- SrCmN₂ [R3̄m]: r²SCAN E_f -1.10 eV/atom
- intermetallic ErPt₄In [F4̄3m]: r²SCAN Fermi-level DOS including spin-orbit effects 0.55 per eV per atom
- Cd₃GeBr₈ [R3̄m]: HSE06 calculated direct gap Eg^dir 4.11 eV, calculated band-gap energy (incl. SOC) 3.13 eV
- cerium plutonium oxide (Ce₃PuO₇) [Cmcm]: r2SCAN+U absolute local spin moment on Pu including SOC 3.39 Bohr magnetons, total spin magnetic moment with spin-orbit coupling 5.81 μB per formula unit
- rubidium potassium cadmium chloride (Rb₃KCdCl₆) [R3̄c]: r2SCAN+rVV10 shifted to the HSE06 gap long-wavelength refractive index 1.63, optical permittivity ε_opt 2.67, refractive index n (λ = 589 nm) 1.65, birefringence in the long-wavelength limit 0.005, birefringence (λ = 589 nm) 0.005, Abbe number 45
- MgCuP [F-43m]: r²SCAN modulus of rigidity 43.0 GPa, elastic modulus 111 GPa, Poisson's ratio 0.29, calculated density 4.05 g/cc, B 86.6 GPa, universal anisotropy factor AU 0.00
- intermetallic Sc₂PtAu [Fm3̄m]: r²SCAN D(EF) 0.61 per eV per atom
- PdN2Se [Cmcm]: r2SCAN+rVV10 partial DOS of Pd 4d states at EF per eV and Pd atom 0.31, partial DOS of N 2p states at EF per eV and N atom 0.002, partial DOS of Se 4p states at EF per eV and Se atom 0.28
- Ba2OsH6 [Fm-3m]: r²SCAN EFG Vzz (Ba) 0.00 ×10²¹ V/m², EFG Vzz (Os) 0.00 ×10²¹ V/m², EFG Vzz (H) 1.02 ×10²¹ V/m², H-site field-gradient asymmetry parameter 0.00, magnitude of e²qQ/h at the H site 0.070 MHz, H NQR frequency ν_NQR (highest line) 0.053 MHz
- barium nickel germanide (BaNi₅Ge₂) [Immm]: r²SCAN absorption cross section per unit volume of a small sphere in water from 400 to 700 nm 22 μm²/μm³, absorption cross section per unit volume of a small sphere in water from 700 to 1350 nm 5.0 μm²/μm³
- thulium zinc germanide (Tm₄Zn₅Ge₆) [Cmc2₁]: r²SCAN optical reflectivity R at 450 nm 54 %, optical reflectivity R at 550 nm 54 %, optical reflectivity R at 633 nm 51 %, optical reflectivity R at 650 nm 51 %
- intermetallic Zr₃Mn₂Ni [P4/mmm]: r²SCAN D(EF) 0.61 per eV per atom
- intermetallic La₅Ni₂Au₂ [Cmce]: r²SCAN Bader volume averaged over La sites 24.7 Å3, Bader volume averaged over Ni sites 23.8 Å3, Bader volume averaged over Au sites 34.7 Å3
- intermetallic TiNbPd₆ [P4/mmm]: r²SCAN calculated bandgap 0.00 eV
- intermetallic Nb₆NiRh [Pm3̄]: r²SCAN unscreened free-electron (Drude) plasma energy 2.90 eV, energy of the lowest plasmon mode 21.05 eV, −Re(ε)/Im(ε) at a wavelength of 633 nm 0.16, percentage of solar radiation absorbed by an opaque slab 31 %, visible light transmittance of a 10 nm film 11 %, interband ε2 averaged over 800–2500 nm 76
- V2CrPt8 [C2/m]: r²SCAN calculated bandgap 0.00 eV